Simulation summary

Compound	Symmetry	lab value	Theory	Formation energy from the elements [eV/atom]
bismuth(III) arsenate	No. 141	BiAsO4 (phase not stated): formation enthalpy -795.21 kJ/mol (298.15 K)	r2SCAN+rVV10	-1.5
In2SeSn	No. 122	-	r2SCAN+rVV10	-0.3
cesium tungstate	No. 62	-	r2SCAN+rVV10	-2.4
Be3CdHg2Te6	No. 122	-	r2SCAN+rVV10	-0.4
HfTiSiS2	P4/nmm	-	r2SCAN meta-GGA	-1.4
NbO(AsO4)	P4/n	-	r2SCAN0	-2.1
Bi2Cu4O5	No. 5	-	r2SCAN meta-GGA	-0.8
NiTe3	C2/m	-	r2SCAN+rVV10	-0.1